Simulation summary

cubic Mo (space group Im-3m, #229), compressive loading in the [111] direction, uniaxial stress state
functional: GGA-PBEsol
compressive true stress σ_true at 0.8% compressive strain: 2.38 GPa
compressive true stress σ_true at 2% compressive strain: 6.29 GPa
compressive true stress σ_true at 4% compressive strain: 13.5 GPa
compressive true stress σ_true at 6% compressive strain: 22.2 GPa
compressive true stress σ_true at 8% compressive strain: 32.7 GPa
compressive true stress σ_true at 10% compressive strain: 45.4 GPa

O vacancy near the amorphous Al₂O₃/amorphous InGa₃Zn₂O₈ interface, 2.6 Å into the amorphous InGa3Zn2O8 from interface 1, total charge +1, reaction: H in the O vacancy → the vacancy + H on a nearby anion
functional: HISS
remark: one path at one site in one model; not checked against measurements
Ea (forward): 1.16 eV

Si(001)-(2×1) with all other surface sites capped by H, reaction BH2* + H* → BH* + H2(g) (elimination from an adsorbed fragment; the group's H leaves with the other site's H) at neighbouring atoms of two dimers in one row (Ge-BH2 and Ge-H), A = 2.36 nm² per surface cell
functional: HSE06-D3(BJ)//r2SCAN+rVV10
remark: not checked against measurements; a lower path may exist; other bonds change too; the path's product lies well above the lowest; the surface rearranged as it relaxed
barrier for the back reaction of the adsorbed products: 0.92 eV

gas-phase dissociative ionization e⁻ + CH2=CHCN → CHCHCN⁺ (rearranged) + H + 2 e⁻, parent molecule: acrylonitrile
functional: ωB97M-V//ωB97X-D3(BJ)
thermodynamic threshold energy at 0 K: 13.68 eV